Calculated properties

Y8As3Te4S [R-3m], neutral vacancy on the Te sublattice (V(Te)) (site 1 of 2), 32-site supercell by DFT (r2SCAN) → mean outward displacement of first-shell atoms from the defect site -0.034 Å, max. displacement of host atoms 0.050 Å
AlGa5N4P2 [P3], neutral vacancy on the P sublattice (V(P)) (next to 1 Al and 3 Ga), 36-site supercell by DFT (r2SCAN) → mean outward displacement of first-shell atoms from the defect site -0.159 Å, max. displacement of host atoms 0.313 Å
VNb2Ta2N5 [P-6m2], neutral vacancy on the Nb sublattice (v(Nb)), 40-site supercell by DFT (r2SCAN) → mean outward displacement of first-shell atoms from the defect site 0.067 Å, max. displacement of host atoms 0.161 Å
Ga4InBAs6 [P-4m2], neutral vacancy on the As sublattice (V(As)) (next to 4 Ga), 24-site supercell by DFT (r2SCAN) → mean outward displacement of first-shell atoms from the defect site -0.176 Å, max. displacement of host atoms 0.738 Å
ZnCa2SrN [P4/mmm], neutral vacancy on the Zn sublattice (V(Zn)), 30-site supercell by DFT (r2SCAN) → mean outward displacement of first-shell atoms from the defect site 0.060 Å, max. displacement of host atoms 0.214 Å
AlZnAg2Sc4 [R-3m], neutral Ag antisite on the Zn site (Ag(Zn)), 32-site supercell by DFT (r2SCAN) → mean outward displacement of first-shell atoms from the defect site 0.027 Å, max. displacement of host atoms 0.029 Å
Ni5Ir3 [Cmmm], neutral vacancy on the Ir sublattice (V(Ir)) (next to 2 Ir and 10 Ni), 32-site supercell by DFT (r2SCAN) → mean outward displacement of first-shell atoms from the defect site -0.028 Å, max. displacement of host atoms 0.039 Å
RhCu2Zn5 [C2/m], neutral Rh vacancy, 32-atom cell by DFT (r2SCAN) → mean outward displacement of first-shell atoms from the defect site -0.010 Å, max. displacement of host atoms 0.043 Å
AsP3 [R3m], neutral vacancy on the P sublattice (V(P)) (site 3 of 3), 64-site supercell by rVV10 → mean outward displacement of first-shell atoms from the defect site 0.073 Å, max. displacement of host atoms 0.112 Å
TeSe2 [C2], neutral vacancy on the Te sublattice (V(Te)), 24-site supercell by r²SCAN+D3(BJ) → mean outward displacement of first-shell atoms from the defect site -0.267 Å, max. displacement of host atoms 0.286 Å
Ca2IrSn8 [P4/mmm], neutral Sn vacancy (site 2 of 3), 33-atom cell by DFT (r2SCAN) → mean outward displacement of first-shell atoms from the defect site -0.062 Å, max. displacement of host atoms 0.172 Å
MnCaF6 [R-3], neutral Mn antisite on the Ca site (Mn(Ca)), 32-site supercell by DFT (PBEsol) → mean outward displacement of first-shell atoms from the defect site -0.291 Å, max. displacement of host atoms 0.506 Å